First-principles data

Ga$_3$AlP$_4$ (space group Amm2, orthorhombic), neutral vacancy on the P sublattice (next to 4 Ga), 32-atom cell by GGA-PBE (remark: doubtful: the moment doesn't fit the electron count, so bands are partly filled on this k-mesh) => net spin moment of the cell 0.658 μB, largest spin moment on one atom 0.050 μB
Zn$_3$SeTe$_2$ (space group P3m1, trigonal), neutral vacancy on the Te sublattice (site 3 of 4), 36-atom cell by r²SCAN => mean outward shift of the defect site's first shell of neighbours -0.417 Å, largest shift of a host atom 0.827 Å
TaNbN (space group P31m, trigonal), N-site C (site 2 of 2), 1 in 9 by r²SCAN => lattice constant a 5.312 Å, lattice constant c 4.955 Å, mean distance from the doped site to its 6 nearest neighbours 2.162 Å, change in volume per atom 0.411 %
Ge$_3$STe$_2$ (010) surface (space group Cm, monoclinic), 4.0 Å film by GGA-PBEsol => electron affinity 4.0 eV
ScVGe4 (space group F222), (110) surface, 8.7 Å film by LDA => density of states within about 0.2 eV of the Fermi level 0.696 states/eV per atom
GeSi$_2$N$_4$ (space group Pm, monoclinic), Ge-site Al (site 1 of 2), 1 in 4 by GGA-PBE => substitution energy -1.3 eV
TlCsI₂Br (space group P4/mmm) by LDA => energy of formation -1.3 eV per atom
TaVC (space group P3m1) by MACE-MPA-0 (machine-learned potential) => lowest optical phonon at the zone centre (negative if imaginary) 160.2 cm⁻¹